* initially bare MgO(100), after replacing 2.8 O per nm² by 2 Br each, 1.41 nm² cell: r2SCAN+rVV10 (remark: a rebuilt layer, which a real surface needn't reach; from a provisional projection) average Br–Mg ICOHP of added Br bonded to 2 Mg -1.30 eV, mean bromine–magnesium bond order (ICOBI) for added bromine bound to 2 Mg 0.19